Simulation summary

Formula; Symmetry; System; Method; Bulk modulus [GPa]
μ-Ta₆Fe₇; -; -; r2SCAN; 194
AgVCl₅; P-1, No. 2; -; r2SCAN; 16
AcVO₄; I4₁/a, No. 88; -; r2SCAN; 125
Zr₆Pd₇Al₁₆; Fm-3m, No. 225; -; r2SCAN; 141
Ti2VPd; P4/mmm; -; r2SCAN; 140
AgTe₅; Cmcm, No. 63; -; r2SCAN+rVV10; 52
Fe2Cd; Fd-3m; -; r2SCAN; 114
Ba₃Ti₄O₉; C2, No. 5; -; r2SCAN+U; 132
SrBi₂Mo₄O₁₆; C2/c, No. 15; -; r2SCAN+rVV10; 60
Ca₃ScAl₈; P-4m2, No. 115; -; r2SCAN; 68
CuCrSnTe₄; Imma, No. 74; -; r2SCAN; 55
KBiP2S6; P21; -; r2SCAN+rVV10; 23
ScTi₂Co₃; P4/mmm, No. 123; non-spin-polarized; r2SCAN; 161
KIO₂F₂; Pca2₁, No. 29; -; r2SCAN; 23
Cs2LiYBr6; Fm-3m; -; r2SCAN+rVV10; 22
ScGaTe₃; Cmc2₁, No. 36; -; r2SCAN+rVV10; 28